First-principles data

| formula | symmetry | functional | magnetic moment at the cerium sites with the 4f moments of dysprosium omitted [μ_B] |
|---|---|---|---|
| Na4CeDy3S8 | R-3m | r²SCAN | 0.99 |